* Si7C in P-43m, No. 215, N(Si) defect (next to 1 C), 1 in 28: GGA-PBE (remark: doubtful) DOS within ~0.4 eV of EF 0.135 states/eV per atom
* fluorite-type TiH2, Fe(Ti) defect, 1 in 8: GGA-PBEsol substitution energy 1.85 eV